Task: estimate the PBEsol result for a Pt-for-Au substitution (Pt(Au)) (next to 6 Au and 6 Cu) in Au7Cu2 (P-31m, #162) (1 in 21) (remark: doubtful).
Answer: ΔE_sub -0.17 eV

Q: What does r²SCAN give for Nb2WMo6 (C2/m)?
A: The computed E_gap is 0.00 eV.

Q: What does r²SCAN give for D03 Fe3Ge (110) (8.0 Å film)?
A: The work function φ is 4.62 eV.

Task: estimate the HSEsol result for Nb2Co3Al (10-10) (P63/mmc, #194) (12.6 Å film) (remark: doubtful: it includes the strain energy of another functional's geometry).
Answer: surface energy σ 2.99 J m-2

Q: What does HSE06 give for Fe5Si (11-20) (P-3m1, #164) (3.9 Å film) (remark: doubtful)?
A: The work function φ is 4.54 eV.

Q: What does HSE06 give for neutral antisite Se on the Ag sublattice (Se(Ag)) in CaLaAgSe3 (Cmcm, #63) (36-atom cell, from the pure elements) (remark: doubtful: it includes the strain energy of another functional's geometry)?
A: The ΔE_f is 1.93 eV.

In the lab, Ga (Cmce) shows a mean surface energy of 0.77 J/m² (293 K).
Task: estimate the PET-MAD-S 1.6 (machine-learned potential) result for Ga-III (001) (I4/mmm, #139) (11.2 Å film).
Answer: surface energy σ 0.36 J m-2

Q: What does MACE-MPA-0 (machine-learned potential) give for a neutral Bi monovacancy (V(Bi)) (next to 2 S and 4 Te) in a sheet of Bi2Sb2STe5 (20-atom cell, from the pure elements) (remark: doubtful: the cell, or its vacuum, may be too small for this result)?
A: The ΔE_f is 1.41 eV.

Q: What does PBEsol give for Sr2Au (001) (Pnnm, #58) (9.0 Å film)?
A: The work function φ is 2.74 eV.

Q: What does PBEsol give for MgMnPd6 (I4mm, #107)?
A: The min. optical phonon freq. at Γ (imag. as negative) is 100.5 cm⁻¹.

Q: What does mBEEF give for ordered Mg0.8Zn0.2Se (100) (I-4m2, #119) (8.3 Å film)?
A: The IP is 6.60 eV.

Task: estimate the r²SCAN result for Cs2PoAt6 (111) (Fm-3m, #225) (20.7 Å film).
Answer: IP 5.60 eV

Q: What does r2SCAN+SOC give for a neutral native Al interstitial (Al(i)) in Ba4ZnAl (P4/mmm, #123) (24-atom cell, from the pure elements) (remark: doubtful: it includes the strain energy of another functional's geometry)?
A: The ΔE_f is 0.39 eV.

Q: What does r²SCAN give for a neutral Se vacancy (next to 2 Cd and 2 Zn) in Cd3ZnSe4 (Amm2) (32-atom cell, from the pure elements)?
A: The ΔE_f is 3.23 eV.

Task: estimate the r2SCAN-L result for MgHfIr2 (Fm-3m, #225).
Answer: computed E_gap 0.00 eV

Task: estimate the PBEsol result for Bi substituting for Mo in wolframite-type MgMoO4 (P2/c) (1 in 4).
Answer: total spin moment m_s of the cell 1 Bohr magnetons and largest atomic spin magnetic moment 0.208 Bohr magnetons

Task: estimate the LDA result for CeCoGeH (P4/nmm).
Answer: density of states N(E) averaged over approximately E_F ± 0.2 eV 1.852 states/eV per atom

Task: estimate the HSE06 result for a neutral native Al interstitial (Al(i)) in AgAl7 (R-3m, #166) (32-atom cell).
Answer: density of states N(E) averaged over approximately E_F ± 0.4 eV 0.290 states/eV per atom

Task: estimate the rVV10 result for a free-standing 2D crystal of SnPtS3Se (Cm, #8) (3 layers).
Answer: energy of cleavage 0.44 J m-2

Q: What does PBEsol give for a neutral Cr monovacancy (V(Cr)) (site 1 of 2) in CrIr2Rh (Amm2, #38) (32-atom cell)?
A: The density of states N(E) averaged over approximately E_F ± 0.4 eV is 0.860 states/eV per atom, the total spin moment m_s of the cell is 0.000 Bohr magnetons and the largest atomic spin magnetic moment is 0.000 Bohr magnetons.

Task: estimate the HSEsol result for CoNiCu3Al5 (110) (P4mm, #99) (8.2 Å film).
Answer: density of states N(E) averaged over approximately E_F ± 0.2 eV 0.266 states/eV per atom, spin polarization near the Fermi level 2.04 % and largest atomic spin magnetic moment 1.533 Bohr magnetons

In experiments on CuAsSe2 (phase not stated), the formation enthalpy is -73.8 kJ/mol (298 K, EMF).
Task: estimate the MACE-MPA-0+D3(BJ) (machine-learned potential) result for CuAsSe2 (Pnma, #62).
Answer: E_form -0.13 eV per atom

Q: What does r2SCAN+rVV10 give for CoCNO2H5Cl2 (C2/c, #15)?
A: The a-axis length is 7.535 Å, the b-axis lattice constant is 11.27 Å and the unit-cell edge length c is 6.802 Å.

Task: estimate the r²SCAN result for 5H-CaAlSi (P-6m2, #187).
Answer: a-axis length 4.189 Å and unit-cell edge length c 21.94 Å